First-principles data

ordered BaAs0.25P2.75 (P1)
functional: PBEsol
mean atomic volume: 24.5 Å^3/atom